Simulation summary

crystal & symmetry & method & result \\
\hline
Ti6MnP2 & P-62m & DFT (r2SCAN) & first-neighbor distance r(Ti–Mn) 2.41 Å; first-neighbor distance r(Ti–P) 2.57 Å \\
Ca3CoO6 & C2 & r²SCAN+U & first-neighbor distance r(Co–O) 1.76 Å; first-neighbor distance r(Ca–O) 2.30 Å \\
InIr4Te8 & F-43m & r²SCAN+rVV10 & first-neighbor distance r(Ir–Te) 2.65 Å; first-neighbor distance r(In–Te) 2.80 Å \\
Y8Sn3AsTe4 & R-3m & r²SCAN+rVV10 & first-neighbor distance r(Y–As) 2.95 Å; first-neighbor distance r(Y–Sn) 3.01 Å; first-neighbor distance r(Y–Te) 3.13 Å \\
Rb4BiH & Cmcm & r²SCAN+rVV10 & first-neighbor distance r(Rb–H) 2.76 Å; first-neighbor distance r(Rb–Bi) 3.84 Å \\
NiPd2Pt7Sb2 & Cmmm & DFT (r2SCAN) & first-neighbor distance r(Pd–Pt) 2.71 Å; first-neighbor distance r(Pt–Sb) 2.72 Å; first-neighbor distance r(Ni–Pt) 2.73 Å; minimum Pt–Pt interatomic distance 2.73 Å \\
Sc2AuZn & Pmmn & DFT (r2SCAN) & first-neighbor distance r(Sc–Au) 2.80 Å; first-neighbor distance r(Sc–Zn) 2.85 Å \\
La4PtAl12 & Im-3m & DFT (r2SCAN) & first-neighbor distance r(Pt–Al) 2.61 Å; minimum Al–Al interatomic distance 2.90 Å; first-neighbor distance r(La–Al) 3.15 Å \\
K4Si23 & Pm-3n & DFT (r2SCAN) & minimum Si–Si interatomic distance 2.32 Å; first-neighbor distance r(K–Si) 3.30 Å \\
SrCa7Mn5Ti3O23 & P1 & r²SCAN+U & first-neighbor distance r(Ti–O) 1.76 Å; first-neighbor distance r(Mn–O) 1.87 Å; first-neighbor distance r(Ca–O) 2.31 Å; first-neighbor distance r(Sr–O) 2.45 Å \\
Ba3SrMg2 & P4/mmm & DFT (r2SCAN) & first-neighbor distance r(Ba–Mg) 3.77 Å; minimum Sr–Sr interatomic distance 4.38 Å \\
Ba4IrSe & C2/m & r²SCAN+rVV10 & first-neighbor distance r(Ba–Ir) 2.98 Å; first-neighbor distance r(Ba–Se) 3.23 Å \\
NH4Zr2(PO4)3 & R3c & DFT (r2SCAN) & first-neighbor distance r(N–H) 1.02 Å; first-neighbor distance r(P–O) 1.53 Å; first-neighbor distance r(Zr–O) 2.07 Å \\
KAlS2 & C2/c & r²SCAN+rVV10 & first-neighbor distance r(Al–S) 2.25 Å; first-neighbor distance r(K–S) 3.22 Å \\
CaRh6Zn5 & Immm & DFT (r2SCAN) & first-neighbor distance r(Rh–Zn) 2.56 Å; first-neighbor distance r(Ca–Rh) 2.74 Å \\
Zn5Al3 & Cmmm & DFT (r2SCAN) & first-neighbor distance r(Zn–Al) 2.75 Å \\
AuSnTe3 & P-1 & r²SCAN+rVV10 & first-neighbor distance r(Au–Te) 2.69 Å; minimum Te–Te interatomic distance 2.81 Å; first-neighbor distance r(Sn–Te) 2.98 Å \\
Sn2ClF3 & P2_13 & DFT (r2SCAN) & first-neighbor distance r(Sn–F) 2.12 Å; first-neighbor distance r(Sn–Cl) 3.14 Å \\
Y2ZnIn3 & Pmm2 & DFT (r2SCAN) & first-neighbor distance r(Zn–In) 2.66 Å; minimum In–In interatomic distance 2.83 Å; first-neighbor distance r(Y–In) 3.19 Å; first-neighbor distance r(Y–Zn) 3.23 Å \\
LaNiRh4Sn2 & R-3m & DFT (r2SCAN) & first-neighbor distance r(Ni–Rh) 2.49 Å; first-neighbor distance r(Rh–Sn) 2.63 Å; first-neighbor distance r(La–Rh) 3.09 Å \\
LiSeF5 & Cc & DFT (r2SCAN) & first-neighbor distance r(Se–F) 1.71 Å; first-neighbor distance r(Li–F) 1.86 Å \\
cubic uranous oxide & - & r²SCAN+U & first-neighbor distance r(U–O) 2.38 Å \\
ZnMnPa2O8 & C2 & DFT (r2SCAN) & first-neighbor distance r(Mn–O) 1.88 Å; first-neighbor distance r(Zn–O) 1.97 Å; first-neighbor distance r(Pa–O) 2.11 Å \\
Mg3Pd12Sb & P4/mmm & DFT (r2SCAN) & first-neighbor distance r(Mg–Pd) 2.77 Å; minimum Pd–Pd interatomic distance 2.77 Å; first-neighbor distance r(Pd–Sb) 2.81 Å \\
ZrCuGa & P-6m2 & DFT (r2SCAN) & first-neighbor distance r(Cu–Ga) 2.44 Å; first-neighbor distance r(Zr–Cu) 2.76 Å; first-neighbor distance r(Zr–Ga) 2.84 Å \\
Ba3Pd2P3 & Cmcm & r²SCAN+rVV10 & minimum P–P interatomic distance 2.25 Å; first-neighbor distance r(Pd–P) 2.51 Å; first-neighbor distance r(Ba–Pd) 3.19 Å; first-neighbor distance r(Ba–P) 3.20 Å \\
CaVF6 & C2/m & r²SCAN+U & first-neighbor distance r(V–F) 1.84 Å; first-neighbor distance r(Ca–F) 2.24 Å \\
Cs2CaI3Br & Immm & r²SCAN+rVV10 & first-neighbor distance r(Ca–Br) 2.82 Å; first-neighbor distance r(Ca–I) 3.02 Å; first-neighbor distance r(Cs–I) 3.78 Å \\
C5H5BF4KNO & Pbcm & r²SCAN+rVV10 & first-neighbor distance r(O–H) 0.98 Å; first-neighbor distance r(C–H) 1.08 Å; first-neighbor distance r(C–N) 1.34 Å; first-neighbor distance r(C–F) 1.35 Å; minimum C–C interatomic distance 1.38 Å; first-neighbor distance r(B–F) 1.40 Å \\
vanadium(II) phosphate & P2_1/c & r²SCAN+U & first-neighbor distance r(P–O) 1.53 Å; first-neighbor distance r(V–O) 2.08 Å \\
CaMg2Se3 & Immm & DFT (r2SCAN) & first-neighbor distance r(Mg–Se) 2.70 Å; first-neighbor distance r(Ca–Se) 2.85 Å \\
Ca2CdSnCl8 & P2/m & r²SCAN+rVV10 & first-neighbor distance r(Cd–Cl) 2.62 Å; first-neighbor distance r(Ca–Cl) 2.73 Å; first-neighbor distance r(Sn–Cl) 2.81 Å \\